DFT results

compound, case, theory, remark, ²⁵Mg NQCC [MHz], net unpaired spin inside the atomic Voronoi polyhedron [electrons]
magnesium oxide, "H_i–N_O complex, charge -1, spin 1/2, about Cs symmetry, nucleus: Mg with 1 H at 1.88 Å and 6 O at 2.08 to 2.19 Å, 1.88 Å from the atom with the most spin, mean of 2 alike", DD-PBE0 on HSE06 geometries, this charge is never the stable one, -1.61, -0.002